Task: estimate the HISS result for a neutral Cu vacancy (site 1 of 2) in SrCu [Pnma] (32-atom cell).
Answer: N(E) within ~0.4 eV of E_F 0.482 states/eV per atom

Task: estimate the r²SCAN result for Ta substituting for W in WCo5 [P-62m] (1 in 6).
Answer: N(E) within ~0.4 eV of E_F 0.969 states/eV per atom, DOS spin polarization near E_F -37.49 %, cell spin magnetic moment 38.42 Bohr magnetons and maximum spin magnetic moment on a single atom 1.571 Bohr magnetons

Task: estimate the r²SCAN result for a neutral Va(C) center in HfZrCS [R3m, no. 160] (supercell size: 28 atoms).
Answer: N(E) within ~0.4 eV of E_F 0.316 states/eV per atom

Q: What does BEEF-vdW give for YCoGa [P31m, no. 157]?
A: The N(E) within ~0.4 eV of E_F is 0.864 states/eV per atom.